Compound	Space group	System	Theory	Remark	ΔEf [eV]
Cu2CaSrP2	P-3m1, No. 164	neutral calcium-on-copper antisite (CaCu), 24-atom supercell, elemental reference states	DFT-PBEsol	-	1.62
Ni2PtW	I-4m2, No. 119	neutral nickel-on-platinum antisite (NiPt), 36-atom supercell, elemental reference states	DFT-r2SCAN	-	0.66
Hf2Ti5C2N5	C2/m, No. 12	neutral titanium vacancy (VTi) (site 2 of 3), 42-atom supercell, elemental reference states	DFT-r2SCAN	doubtful	3.93
IrLi6KO6	R-3m, No. 166	neutral iridium-on-lithium antisite (IrLi), 28-atom supercell, elemental reference states	MACE-MPA-0 (machine-learned potential)	-	4.97
Ga6InP3As4	P1, No. 1	neutral arsenic vacancy (VAs) (site 1 of 4), 28-atom supercell, elemental reference states	DFT-r2SCAN	-	3.73
CuTi3	Pm-3n, No. 223	neutral copper vacancy (VCu), 32-atom supercell, Ti-rich conditions	r2SCAN+rVV10	doubtful: it includes the strain energy of another functional's geometry	2.78
NiIrTiSc	F-43m, No. 216	neutral scandium-on-iridium antisite (ScIr), 32-atom supercell, elemental reference states	MACE-MPA-0 (machine-learned potential)	-	2.99
In2NiPd	Fm-3m, No. 225	neutral nickel vacancy (VNi), 32-atom supercell, elemental reference states	N12	doubtful: it includes the strain energy of another functional's geometry	0.47
ScMnFe2C	P4/mmm	neutral Sc-on-Mn antisite, 40-atom cell, from the pure elements	DFT-r2SCAN	doubtful: it includes the strain energy of another functional's geometry	1.49
YLa6S8	I4/mmm, No. 139	neutral sulfur vacancy (VS) (5-fold site), 30-atom supercell, elemental reference states	DFT-r2SCAN	-	5.25
Al11RhCa	P-1, No. 2	neutral aluminum vacancy (VAl) (next to 8 Al and 2 Rh), 26-atom supercell, elemental reference states	DFT-HSE06	doubtful: it includes the strain energy of another functional's geometry	0.30
Al5InN3P3	P3m1, No. 156	neutral nitrogen interstitial (N_i), 48-atom supercell, elemental reference states	DFT-HSE06	doubtful: it includes the strain energy of another functional's geometry	-0.75
Rb4Fe2S5	P-1	neutral Cu interstitial, 44-atom cell, from the pure elements	DFT-PBEsol	not the ground state; doubtful	-0.13
Co4Cu	I4/mmm	neutral Co vacancy (next to 12 Co), 25-atom cell, Cu-rich	vdW-DF-cx	doubtful: it includes the strain energy of another functional's geometry	2.30
Al8Sc3La	P3m1, No. 156	neutral aluminum vacancy (VAl) (next to 6 Al, 2 La and 4 Sc), 36-atom supercell, elemental reference states	r2SCAN+D3(BJ)-ATM	-	2.00
ZnIr3La2Ge4	C222, No. 21	neutral germanium vacancy (VGe) (site 1 of 3), 30-atom supercell, elemental reference states	DFT-HSE06	doubtful: it includes the strain energy of another functional's geometry	2.16